Computed values

Task: estimate the r2SCAN meta-GGA result for BaCa$_{2}$O$_{2}$SrTe$_{2}$ (space group #156).
Answer: volume 30 Å³ per atom

Task: estimate the DD-RSH-CAM result for InGa5As6 (space group P31m) (+1.5% uniaxial strain along [11-20]).
Answer: computed band gap 0.9 eV